DFT results

Q: What does DFT-PBE give for the (11-20) surface of AlCu in R-3m (8.3 Å film)?
A: The density of states within about 0.2 eV of the Fermi level is 0.433 states/eV per atom.

Q: What does optB88-vdW give for O1-CoO2 (remark: doubtful: the pseudopotential, basis or grid may have caused an error)?
A: The density of states within about 0.2 eV of the Fermi level is 0.884 states/eV per atom, the spin polarisation near the Fermi level is -50.78 % and the largest spin moment on one atom is 0.574 μB.

Q: What does vdW-DF-C09 give for hexagonal TaN in P63/mmc?
A: The density of states within about 0.2 eV of the Fermi level is 0.256 states/eV per atom.

Q: What does WC give for tetragonal Ni2BaAs2(100) in I4/mmm (8.2 Å thick layer)?
A: The density of states within about 0.2 eV of the Fermi level is 0.851 states/eV per atom.

Task: estimate the DFT-r2SCAN result for fcc Ag(001) (10.1 Å thick layer).
Answer: density of states within about 0.2 eV of the Fermi level 0.245 states/eV per atom

Task: estimate the RPBE result for the (001) surface of monoclinic CuF2 in P21/c (11.7 Å film).
Answer: density of states within about 0.2 eV of the Fermi level 0.729 states/eV per atom

Task: estimate the DFT-PBE result for tetragonal PbSi2Ge3(100) in I-4m2 (4.1 Å thick layer).
Answer: density of states within about 0.2 eV of the Fermi level 0.544 states/eV per atom

Q: What does DFT-PBEsol give for the (100) surface of CuAl5 in Cmmm (7.9 Å film)?
A: The density of states within about 0.2 eV of the Fermi level is 0.407 states/eV per atom.

Q: What does DFT (LDA) give for a (100)-oriented slab of RuO2 (ca. 9 Å thick, outermost oxygen exchanged for sulfur)?
A: The density of states within about 0.2 eV of the Fermi level is 0.694 states/eV per atom.

Q: What does DFT-r2SCAN give for the (010) surface of TiAl2 in Cmmm (12.1 Å film)?
A: The density of states within about 0.2 eV of the Fermi level is 0.436 states/eV per atom.

Task: estimate the DFT-PBE result for rhombohedral Al2Cu3Ni3(11-20) in R-3m (4.1 Å thick layer).
Answer: density of states within about 0.2 eV of the Fermi level 0.756 states/eV per atom

Task: estimate the DFT-PBEsol result for the (0001) surface of Pt3In2 in P63/mmc (13.7 Å film) (remark: doubtful).
Answer: density of states within about 0.2 eV of the Fermi level 0.405 states/eV per atom

Q: What does PBE+D3(BJ) give for tetragonal ZnNa2(101) in I4/mcm (11.2 Å thick layer)?
A: The density of states within about 0.2 eV of the Fermi level is 0.476 states/eV per atom.

Task: estimate the DFT-PBEsol result for rhombohedral ordered Hf0.5Ti0.5Si in R-3m (remark: doubtful).
Answer: density of states within about 0.2 eV of the Fermi level 0.178 states/eV per atom

Task: estimate the DFT-PBEsol result for cubic Co(111) in Fm-3m (18.0 Å thick layer).
Answer: density of states within about 0.2 eV of the Fermi level 1.063 states/eV per atom, spin polarisation near the Fermi level -70.49 % and largest spin moment on one atom 1.755 μB

Task: estimate the vdW-DF result for a 2D sheet of 2H-VS2 (number of layers: 2).
Answer: density of states within about 0.2 eV of the Fermi level 0.280 states/eV per atom, spin polarisation near the Fermi level -33.04 % and largest spin moment on one atom 0.886 μB

Q: What does r²SCAN+rVV10 give for L12 ZnPt3(111) in Pm-3m (8.9 Å thick layer)?
A: The density of states within about 0.2 eV of the Fermi level is 0.897 states/eV per atom.

Task: estimate the DFT-PBE result for tetragonal MoGeSi(100) in I4mm (6.6 Å thick layer).
Answer: density of states within about 0.2 eV of the Fermi level 0.793 states/eV per atom

Task: estimate the DFT-PBE result for orthorhombic ordered ZrSi0.5Ge0.5(100) in Pmn21 (3.8 Å thick layer).
Answer: density of states within about 0.2 eV of the Fermi level 0.666 states/eV per atom

Q: What does DFT-PBEsol give for hexagonal Ru2B3 in P63/mmc?
A: The density of states within about 0.2 eV of the Fermi level is 0.204 states/eV per atom.

Q: What does DFT-PBE give for hexagonal SnMo3(0001) in P63/mmc (4.7 Å thick layer)?
A: The density of states within about 0.2 eV of the Fermi level is 0.787 states/eV per atom.

Q: What does DFT-PBE give for D022 Al3Ti(100) (5.7 Å thick layer)?
A: The density of states within about 0.2 eV of the Fermi level is 0.872 states/eV per atom.

Q: What does DFT (LDA) give for TiVC2 in R-3m?
A: The density of states within about 0.2 eV of the Fermi level is 0.415 states/eV per atom and the mean Fermi velocity is 4.108 10⁵ m/s.

Q: What does DFT-PBEsol give for epsilon-InAu3(100) (4.7 Å thick layer)?
A: The density of states within about 0.2 eV of the Fermi level is 0.373 states/eV per atom.

Task: estimate the DFT (LDA) result for orthorhombic WTaO4(010) in Cmmm (14.1 Å thick layer) (remark: doubtful).
Answer: density of states within about 0.2 eV of the Fermi level 0.429 states/eV per atom

Q: What does DFT-PBE give for cubic NiNbSi(110) in F-43m (7.9 Å thick layer)?
A: The density of states within about 0.2 eV of the Fermi level is 0.420 states/eV per atom.

Task: estimate the DFT-PBEsol result for rhombohedral BiPbAg2Li4(11-20) in R3m (9.4 Å thick layer) (remark: doubtful).
Answer: density of states within about 0.2 eV of the Fermi level 0.265 states/eV per atom

Task: estimate the DFT-PBEsol result for trigonal NiCoAs2(11-20) in P-3m1 (5.4 Å thick layer).
Answer: density of states within about 0.2 eV of the Fermi level 0.805 states/eV per atom

Task: estimate the DFT-PBE result for hcp Y(10-11) in P63/mmc (10.9 Å thick layer).
Answer: density of states within about 0.2 eV of the Fermi level 2.133 states/eV per atom

Task: estimate the DFT-PBE result for the (001) surface of KNiS2 in C2/c (7.6 Å film).
Answer: density of states within about 0.2 eV of the Fermi level 0.869 states/eV per atom

Q: What does DFT-PBEsol give for the (100) surface of TaGa3 in I4/mmm (7.6 Å film)?
A: The density of states within about 0.2 eV of the Fermi level is 0.477 states/eV per atom.

Task: estimate the DFT (LDA) result for a sheet of TiSnSe4 in P2/m (4 layers).
Answer: density of states within about 0.2 eV of the Fermi level 0.289 states/eV per atom